Relaxed structures from a DFT study of interstitial Ni at the threading screw (c-type) dislocation in AlN (P63mc)

They can include metastable forms and reference structures, such as a clean host or a free molecule. Learned potentials proposed many of the starting structures, and made any amorphous part.

The defect in the dipole's cell (Al336N336Ni, charge -2), relaxed in r2SCAN:
673
Lattice="17.0646 -18.8737 2.4891 20.2065 18.8737 -2.4891 0 0 9.9566" pbc="T T T"
N 26.638 11.694 -1.444
N 15.846 14.333 -1.374
N 17.375 11.673 -1.347
N 23.542 11.712 -1.259
N 20.451 11.703 -1.227
N 18.903 14.414 -1.15
N 22.001 14.415 -1.089
Al 14.234 9.876 -1.007
Al 26.663 9.883 -0.901
N 20.444 17.119 -0.869
Al 15.799 7.219 -0.806
Al 25.093 7.211 -0.759
Al 17.347 9.888 -0.767
Al 15.796 12.551 -0.847
Al 20.443 9.9 -0.662
Al 23.548 9.904 -0.705
Al 18.89 12.598 -0.653
Al 25.113 12.584 -0.702
Al 18.894 7.195 -0.633
Al 21.995 7.204 -0.611
Al 21.998 12.597 -0.602
Al 17.324 15.297 -0.59
Al 17.345 4.504 -0.527
Al 23.558 4.513 -0.476
Al 20.449 4.502 -0.428
Al 20.441 15.291 -0.446
Al 18.911 1.81 -0.185
Al 22.036 1.807 -0.156
Al 25.221 1.807 -0.209
N 4.919 4.51 -0.128
Al 1.806 0.889 0.03
Al 32.808 0.917 0.001
Al 35.974 0.885 0.03
Ni 27.542 1.127 -0.035
Al 17.329 -0.877 0.134
Al 4.898 0.884 0.058
N 32.821 4.504 0.076
N 7.981 4.613 0.095
Al 14.132 -0.921 0.219
Al 20.456 -0.874 0.15
Al 23.587 -0.86 0.245
Al 7.937 0.927 0.236
N 9.332 2.074 0.165
N 28.125 -2.157 0.353
N 9.595 7.2 0.421
Al 15.778 -3.576 0.513
Al 6.452 3.595 0.467
Al 26.714 -1.038 0.597
N 29.334 0.391 0.61
N 29.661 4.426 0.582
N 11.156 4.499 0.601
N 11.151 9.876 0.579
N 29.799 -4.568 0.721
Al 25.095 -3.598 0.655
Al 11.058 1.494 0.674
Al 31.286 3.456 0.69
Al 12.673 -3.529 0.825
Al 7.976 6.345 0.817
N 12.705 7.195 0.78
N 28.174 7.186 0.828
Al 9.444 3.768 0.884
N 14.257 9.881 0.894
Al 26.606 -6.352 0.966
N 7.977 -4.481 1.034
N 31.444 -1.936 1.022
Al 29.684 -1.339 1.029
N 26.627 9.883 0.999
N 15.811 12.584 1.049
Al 28.133 -3.792 1.094
N 12.866 1.957 1.054
N 14.275 4.549 1.119
N 26.55 4.51 1.112
N 15.811 7.203 1.094
N 25.05 7.212 1.136
N 17.356 9.896 1.132
Al 11.131 -6.285 1.16
N 9.561 -1.74 1.202
Al 29.761 6.228 1.185
Al 11.114 6.298 1.185
N 20.439 9.905 1.239
N 23.527 9.913 1.194
N 18.9 12.614 1.247
N 25.088 12.603 1.2
Al 9.567 -8.991 1.281
Al 29.75 -6.335 1.309
N 4.898 -4.467 1.316
N 18.89 7.186 1.267
N 21.975 7.198 1.29
Al 12.671 8.99 1.341
N 21.991 12.614 1.297
N 17.352 15.324 1.306
N 17.335 4.473 1.372
N 23.506 4.488 1.426
Al 28.217 8.966 1.426
Al 8.013 -6.301 1.526
Al 9.564 -3.622 1.493
N 6.43 -1.771 1.502
N 34.391 -1.729 1.508
N 20.422 4.479 1.472
Al 14.23 11.676 1.482
N 20.449 15.314 1.453
Al 31.32 -3.673 1.577
N 3.347 -1.763 1.625
N 15.76 1.746 1.61
Al 28.075 3.568 1.59
Al 12.7 3.675 1.575
Al 14.233 6.34 1.595
Al 26.633 6.303 1.605
Al 15.787 9.001 1.632
Al 26.649 11.65 1.638
N 18.859 1.769 1.715
N 21.923 1.768 1.747
N 24.878 1.751 1.701
Al 25.093 8.993 1.699
Al 17.339 11.689 1.732
Al 15.779 14.38 1.694
Al 17.332 6.296 1.833
Al 18.889 8.992 1.802
Al 21.992 8.999 1.83
Al 20.439 11.697 1.849
Al 23.546 11.694 1.819
Al 6.465 -3.608 1.889
N 1.804 0.932 1.929
N 35.957 0.943 1.923
N 32.73 1.042 1.95
N 27.665 1.795 1.917
Al 15.769 3.605 1.942
Al 20.438 6.297 1.933
Al 23.541 6.301 1.874
Al 18.877 14.398 1.924
Al 3.351 -3.594 2.037
N 17.308 -0.93 2.03
N 4.903 0.933 1.962
Al 25.071 3.579 2.008
Al 21.993 14.389 1.987
N 14.101 -0.975 2.141
N 20.431 -0.926 2.053
Al 32.777 -0.867 2.088
N 7.941 0.939 2.099
Al 18.878 3.602 2.112
Al 21.981 3.602 2.136
Al 7.886 -0.889 2.204
N 23.551 -0.939 2.159
Al 10.685 -0.739 2.184
Al 14.132 0.946 2.211
Al 20.434 17.08 2.209
N 15.757 -14.358 2.331
N 18.878 -14.367 2.283
N 18.878 -3.608 2.304
Al 1.789 -0.902 2.318
Al 4.889 -0.909 2.301
Al 35.938 -0.894 2.279
Al 29.067 0.622 2.33
N 15.759 -3.615 2.409
N 21.991 -3.614 2.358
N 26.653 -1.063 2.444
Al 17.31 0.911 2.375
Al 20.405 0.913 2.435
N 10.958 0.978 2.421
N 6.472 3.621 2.373
N 17.322 -11.677 2.475
N 20.431 -11.674 2.472
N 18.879 -8.982 2.52
N 17.324 -6.293 2.505
N 20.434 -6.29 2.478
Al 26.282 0.795 2.479
Al 23.438 0.915 2.491
N 14.204 -11.668 2.628
N 23.524 -11.647 2.613
N 15.771 -8.993 2.611
N 21.983 -8.977 2.576
N 23.544 -6.308 2.602
N 25.094 -3.651 2.56
Al 3.351 1.786 2.631
Al 34.38 1.799 2.623
N 31.293 3.701 2.627
N 14.212 -6.334 2.685
N 12.644 -3.68 2.731
Al 18.879 -1.778 2.716
N 9.55 3.689 2.742
N 8.022 6.322 2.717
Al 17.316 -15.287 2.8
Al 20.42 -15.292 2.818
N 12.641 -8.987 2.849
N 25.099 -9 2.773
Al 15.75 -1.766 2.755
Al 21.991 -1.783 2.775
Al 6.432 1.785 2.754
Al 14.207 -15.287 2.907
N 11.067 -11.681 2.924
N 26.649 -6.339 2.866
N 29.716 -1.114 2.911
Al 4.906 4.486 2.948
Al 18.875 -12.593 3
Al 17.335 -4.475 2.993
Al 20.435 -4.474 2.969
N 28.193 -3.714 2.987
Al 25.079 -1.832 2.997
Al 9.491 1.842 3.037
Al 15.771 -12.59 3.071
Al 21.969 -12.586 3.072
Al 17.334 -9.894 3.125
Al 20.427 -9.885 3.112
Al 18.885 -7.18 3.089
Al 21.975 -7.178 3.142
N 11.085 -6.298 3.061
Al 23.526 -4.494 3.099
Al 32.883 4.544 3.107
N 11.154 6.271 3.085
N 29.74 6.345 3.082
Al 23.512 -9.873 3.248
N 9.53 -8.986 3.179
Al 15.794 -7.202 3.189
N 29.78 -6.32 3.208
Al 14.248 -4.537 3.181
Al 31.319 1.981 3.221
Al 7.975 4.518 3.226
N 12.703 8.967 3.241
Al 12.658 -12.595 3.284
Al 14.227 -9.89 3.285
Al 25.068 -7.204 3.34
Al 12.737 -1.958 3.323
N 28.187 9.006 3.326
N 7.955 -6.326 3.426
Al 26.597 -4.539 3.405
N 9.425 -3.724 3.364
Al 28.18 -1.89 3.44
N 14.261 11.665 3.38
Al 26.629 -9.884 3.506
Al 12.678 -7.203 3.456
N 31.33 -3.592 3.468
N 12.668 3.517 3.473
N 28.057 3.868 3.46
N 14.245 6.269 3.49
N 26.574 6.388 3.5
Al 9.562 7.189 3.492
N 15.805 8.973 3.53
N 26.631 11.682 3.539
Al 11.115 -9.908 3.573
Al 28.185 -7.201 3.637
Al 29.734 4.555 3.636
N 25.063 9.024 3.598
N 17.366 11.675 3.629
N 15.842 14.358 3.582
Al 11.103 -4.513 3.654
Al 11.071 4.491 3.698
N 17.342 6.268 3.732
N 18.9 8.978 3.701
N 21.986 8.997 3.731
Al 11.119 9.884 3.659
N 23.54 11.716 3.719
Al 9.564 -7.214 3.808
Al 29.738 -4.526 3.803
N 6.428 -3.573 3.798
N 10.97 -1.382 3.791
N 29.624 1.462 3.769
N 15.783 3.562 3.833
N 20.434 6.279 3.832
N 23.518 6.294 3.775
N 20.45 11.699 3.75
N 18.91 14.401 3.826
N 3.338 -3.566 3.937
N 25.054 3.58 3.909
Al 12.659 7.188 3.87
Al 28.208 7.203 3.897
N 22.005 14.414 3.889
N 32.827 -0.8 3.992
N 18.879 3.574 4.011
N 21.968 3.576 4.036
Al 14.224 9.881 3.973
Al 7.965 -4.596 4.147
Al 31.161 -1.764 4.107
N 7.909 -0.871 4.051
N 14.126 0.865 4.127
Al 27.87 2.085 4.098
Al 26.657 9.881 4.079
Al 15.789 12.569 4.121
N 20.464 17.111 4.109
Al 9.291 -2.058 4.192
N 1.796 -0.872 4.217
N 4.884 -0.874 4.201
N 35.959 -0.862 4.175
Al 14.197 4.487 4.172
Al 26.575 4.645 4.215
Al 15.774 7.191 4.171
Al 25.074 7.243 4.224
Al 17.337 9.884 4.209
N 26.465 0.813 4.322
N 17.307 0.878 4.268
N 20.416 0.883 4.335
Al 12.468 1.769 4.293
Al 18.882 7.192 4.344
Al 20.439 9.897 4.316
Al 23.541 9.912 4.274
Al 18.889 12.59 4.325
Al 25.112 12.587 4.276
Al 4.896 -4.5 4.394
N 23.489 0.883 4.392
Al 17.313 4.496 4.448
Al 21.987 7.204 4.367
Al 21.997 12.598 4.376
Al 17.336 15.277 4.39
N 3.395 1.816 4.53
N 34.503 1.867 4.509
Al 20.432 4.503 4.548
Al 23.539 4.509 4.492
Al 20.446 15.286 4.532
Al 6.431 -1.809 4.636
N 18.902 -1.806 4.616
Al 34.347 -1.777 4.562
Al 15.71 1.804 4.63
N 20.43 -15.257 4.718
N 17.32 -15.247 4.699
Al 3.341 -1.803 4.709
N 15.814 -1.82 4.651
N 22.014 -1.809 4.675
N 6.526 1.809 4.655
N 14.207 -15.221 4.799
Al 18.86 1.812 4.79
N 18.883 -12.569 4.9
N 17.342 -4.499 4.892
N 20.451 -4.492 4.87
N 25.149 -1.818 4.888
Al 21.964 1.823 4.853
Al 25.057 1.827 4.854
N 9.709 1.852 4.894
N 4.947 4.502 4.851
N 15.771 -12.556 4.97
N 21.988 -12.568 4.973
N 17.337 -9.884 5.024
N 20.441 -9.878 5.013
N 18.893 -7.187 4.989
N 21.999 -7.185 5.043
N 23.566 -4.5 5.002
Al 1.828 0.892 5.005
Al 4.939 0.881 5.047
Al 36.011 0.904 4.987
N 32.952 4.687 5.001
Al 17.309 -17.08 5.097
N 23.542 -9.876 5.147
N 15.797 -7.215 5.087
N 14.275 -4.605 5.077
Al 17.357 -0.879 5.103
Al 20.454 -0.876 5.13
Al 32.999 0.955 5.078
N 31.645 2.175 5.065
N 8.062 4.511 5.117
N 12.657 -12.512 5.17
N 14.218 -9.86 5.182
N 25.105 -7.204 5.237
N 12.917 -2.067 5.158
Al 14.312 -0.924 5.245
Al 23.562 -0.868 5.23
Al 8.133 0.92 5.164
N 26.667 -4.517 5.293
Al 15.77 -14.384 5.415
Al 18.873 -14.39 5.362
N 26.662 -9.895 5.405
N 12.655 -7.191 5.358
Al 18.899 -3.571 5.384
Al 22 -3.568 5.441
N 28.342 -1.769 5.363
N 9.609 7.19 5.389
N 11.096 -9.864 5.472
N 28.221 -7.21 5.535
Al 15.801 -3.591 5.475
Al 26.682 -0.781 5.48
Al 29.861 1.619 5.548
Al 6.479 3.578 5.462
N 29.752 4.59 5.516
Al 17.334 -11.69 5.553
Al 20.427 -11.684 5.551
Al 18.887 -8.98 5.598
Al 17.347 -6.28 5.579
Al 20.441 -6.269 5.557
N 11.093 -4.492 5.555
Al 11.184 -1.502 5.649
N 11.18 4.495 5.591
N 11.151 9.875 5.557
Al 14.232 -11.668 5.697
Al 23.513 -11.671 5.701
Al 15.799 -8.996 5.689
Al 21.979 -8.972 5.658
N 9.538 -7.188 5.709
Al 23.539 -6.273 5.685
N 29.791 -4.523 5.692
Al 25.099 -3.562 5.659
Al 31.452 3.882 5.741
Al 14.272 -6.344 5.776
Al 9.581 3.521 5.806
Al 8.017 6.29 5.787
N 12.701 7.185 5.766
N 28.176 7.232 5.804
Al 12.679 -8.988 5.925
Al 25.079 -8.987 5.852
Al 26.635 -6.292 5.942
Al 12.803 -3.768 5.861
N 14.255 9.875 5.87
Al 11.121 -11.669 5.999
Al 28.194 -3.571 6.013
N 9.375 -1.957 6.006
N 31.378 -1.827 6.035
N 28.097 2.017 5.992
N 26.634 9.918 5.979
N 15.829 12.55 6.02
Al 11.129 -6.3 6.123
N 7.965 -4.544 6.052
N 14.265 4.482 6.055
N 26.543 4.614 6.083
N 15.804 7.185 6.066
N 25.051 7.247 6.121
N 17.359 9.879 6.107
N 12.686 1.736 6.223
Al 11.112 6.279 6.174
Al 29.777 6.327 6.19
N 18.893 7.182 6.244
N 20.441 9.903 6.217
N 23.527 9.926 6.173
N 18.907 12.604 6.226
N 25.097 12.619 6.176
Al 9.57 -8.991 6.254
Al 29.736 -6.296 6.293
N 4.898 -4.462 6.294
N 21.977 7.201 6.267
Al 12.671 8.984 6.319
N 21.996 12.617 6.276
N 17.369 15.301 6.297
N 17.341 4.476 6.35
N 20.438 4.478 6.449
N 23.521 4.496 6.389
Al 28.22 9.003 6.408
N 20.46 15.311 6.431
Al 8.008 -6.339 6.527
Al 9.542 -3.68 6.522
Al 31.315 -3.63 6.506
N 34.432 -1.775 6.463
N 6.478 -1.743 6.533
N 15.82 1.776 6.533
Al 12.681 3.617 6.51
Al 28.156 3.749 6.482
Al 14.228 6.298 6.548
Al 14.231 11.673 6.45
N 3.367 -1.761 6.611
Al 29.861 -0.983 6.605
Al 26.636 6.363 6.62
Al 15.784 8.989 6.603
Al 26.67 11.692 6.617
N 18.899 1.774 6.69
N 22.009 1.781 6.746
N 25.162 1.799 6.736
Al 25.096 9.023 6.685
Al 17.35 11.668 6.709
Al 15.815 14.32 6.682
Al 17.334 6.297 6.811
Al 23.546 6.312 6.849
Al 18.893 8.987 6.78
Al 21.996 9.002 6.808
Al 20.447 11.695 6.828
Al 23.555 11.705 6.797
Al 6.471 -3.603 6.868
N 1.848 0.931 6.905
N 4.955 0.934 6.942
N 33.12 0.916 6.917
N 36.056 0.941 6.888
Al 15.78 3.61 6.92
Al 20.444 6.298 6.911
Al 18.894 14.388 6.905
N 17.36 -17.044 6.991
Al 3.356 -3.592 7.019
N 17.354 -0.927 7.009
N 20.462 -0.918 7.03
Al 25.115 3.649 7
Al 22.006 14.391 6.966
Al 8.107 -0.946 7.148
N 14.304 -0.942 7.112
N 23.582 -0.911 7.119
Al 32.88 -0.899 7.073
N 30.254 0.782 7.068
N 8.157 0.977 7.084
Al 18.893 3.606 7.088
Al 22.008 3.614 7.127
Al 35.962 -0.898 7.243
Al 11.589 0.702 7.198
Al 14.375 0.883 7.228
Al 20.45 17.079 7.184
N 18.896 -14.365 7.262
N 15.79 -14.343 7.315
N 18.895 -3.603 7.284
N 22.008 -3.596 7.34
Al 1.807 -0.902 7.296
Al 4.927 -0.907 7.285
N 15.783 -3.615 7.381
N 11.27 -1.013 7.42
N 26.741 -0.822 7.397
Al 17.364 0.915 7.351
Al 20.468 0.92 7.413
Al 23.622 0.945 7.445
N 6.496 3.618 7.357
N 17.339 -11.668 7.453
N 20.446 -11.676 7.452
N 18.89 -8.98 7.499
N 17.337 -6.291 7.48
N 20.445 -6.286 7.457
Al 26.991 1.176 7.51
N 23.551 -11.676 7.597
N 14.242 -11.61 7.598
N 15.787 -8.974 7.589
N 21.996 -8.979 7.557
N 23.556 -6.288 7.584
N 25.124 -3.582 7.551
Al 3.387 1.786 7.607
Al 31.631 1.903 7.587
N 31.35 3.762 7.575
N 25.104 -9.002 7.749
N 14.231 -6.315 7.677
N 12.7 -3.694 7.722
Al 18.912 -1.772 7.699
Al 6.509 1.767 7.69
Al 34.541 1.796 7.653
N 9.61 3.676 7.711
N 8.035 6.331 7.678
Al 17.336 -15.283 7.781
Al 20.439 -15.292 7.796
N 12.653 -8.962 7.827
N 26.652 -6.333 7.833
Al 15.823 -1.781 7.776
Al 22.03 -1.758 7.755
Al 14.231 -15.255 7.874
N 11.095 -11.628 7.908
Al 20.451 -4.467 7.947
N 28.2 -3.682 7.888
Al 25.162 -1.705 7.92
Al 4.92 4.479 7.93
Al 15.787 -12.573 8.043
Al 18.887 -12.59 7.979
N 11.09 -6.268 8.025
Al 17.352 -4.476 7.968
Al 12.761 -1.853 8.036
Al 21.983 -12.595 8.054
Al 17.343 -9.886 8.104
Al 20.436 -9.885 8.091
Al 18.895 -7.177 8.067
Al 21.988 -7.173 8.12
Al 23.553 -4.459 8.074
Al 32.902 4.538 8.144
N 11.159 6.293 8.075
N 29.744 6.31 8.088
Al 23.526 -9.888 8.223
N 9.535 -8.953 8.157
Al 15.808 -7.189 8.176
N 29.771 -6.313 8.19
Al 14.279 -4.518 8.209
Al 8.004 4.532 8.156
N 12.709 8.974 8.219
Al 12.718 -12.49 8.279
Al 14.246 -9.853 8.266
Al 25.075 -7.201 8.311
Al 26.622 -4.526 8.348
Al 9.525 1.952 8.291
N 28.112 3.723 8.307
N 28.188 8.996 8.308
Al 12.685 -7.182 8.43
N 7.994 -6.262 8.423
N 31.395 -3.707 8.399
N 9.575 -3.523 8.42
N 29.847 -1.291 8.436
N 12.822 3.72 8.379
N 14.287 6.323 8.45
N 14.276 11.651 8.351
Al 26.632 -9.894 8.481
Al 28.135 -1.902 8.466
N 26.601 6.332 8.508
Al 9.563 7.191 8.475
N 15.82 8.986 8.504
Al 11.124 -9.866 8.557
Al 28.182 -7.2 8.614
Al 29.73 4.46 8.62
N 25.074 9.013 8.58
Al 11.119 9.872 8.637
Al 11.173 -4.496 8.653
Al 11.145 4.508 8.659
N 17.356 6.276 8.713
N 23.518 6.295 8.747
N 18.907 8.979 8.68
N 21.988 8.998 8.709
Al 9.58 -7.184 8.801
Al 29.739 -4.505 8.765
N 6.457 -3.556 8.76
N 11.288 1.364 8.786
N 15.815 3.574 8.829
N 20.442 6.279 8.811
Al 12.678 7.2 8.837
N 3.355 -3.564 8.918
Al 29.865 0.613 8.897
N 25.053 3.611 8.882
Al 28.216 7.182 8.886
N 32.899 -0.877 8.954
N 18.901 3.574 8.987
N 21.988 3.58 9.023
Al 8.043 -4.486 9.108
Al 31.416 -1.978 9.126
N 8.116 -0.864 9.063
N 35.979 -0.869 9.146
N 14.35 0.866 9.073
Al 9.775 -1.768 9.219
N 1.814 -0.873 9.195
N 4.934 -0.873 9.178
N 17.371 0.879 9.248
Al 12.964 2.051 9.2
Al 26.68 4.498 9.17
Al 14.279 4.592 9.172
N 20.462 0.882 9.307
N 23.59 0.875 9.326
Al 4.924 -4.485 9.37
N 31.344 1.84 9.439
N 3.363 1.816 9.505
Al 6.531 -1.8 9.556
N 18.888 -1.801 9.599
Al 34.394 -1.791 9.559
N 6.444 1.826 9.584
N 34.432 1.82 9.551
N 20.447 -15.256 9.696
N 17.34 -15.247 9.683
Al 3.372 -1.8 9.68
N 15.744 -1.804 9.677
N 22.024 -1.798 9.658
Al 15.821 1.809 9.671
N 14.23 -15.233 9.783
N 20.444 -4.487 9.848
N 25.147 -1.825 9.832
N 18.887 -12.565 9.878
N 15.776 -12.549 9.945
N 17.321 -4.489 9.871
N 12.564 -1.853 9.893
N 21.992 -12.574 9.953
N 17.331 -9.873 10.004
N 20.437 -9.878 9.991
N 18.883 -7.18 9.968
N 21.991 -7.186 10.019
N 23.555 -4.506 9.973
Al 17.364 -17.081 10.08
N 23.536 -9.884 10.12
N 15.774 -7.184 10.073
N 14.2 -4.508 10.099
N 12.678 -12.514 10.179
N 14.217 -9.853 10.165
N 25.085 -7.234 10.21
N 26.624 -4.619 10.25
Al 18.887 -14.386 10.34
N 12.641 -7.183 10.329
Al 15.784 -14.375 10.387
N 26.659 -9.899 10.383
Al 18.888 -3.569 10.36
Al 21.998 -3.566 10.413
Al 17.336 -11.683 10.531
Al 20.43 -11.684 10.528
N 11.093 -9.868 10.454
N 28.217 -7.228 10.517
Al 20.436 -6.267 10.534
N 11.072 -4.495 10.546
Al 18.884 -8.976 10.576
Al 21.976 -8.974 10.632
Al 17.337 -6.27 10.562
Al 14.244 -11.66 10.689
Al 23.517 -11.676 10.67
Al 15.791 -8.978 10.671
N 9.541 -7.183 10.698
Al 23.532 -6.281 10.657
Al 25.07 -9.004 10.829
Al 14.232 -6.291 10.75
Al 12.675 -8.981 10.906
Al 11.118 -11.68 10.986
N 17.327 -17.054 11.98
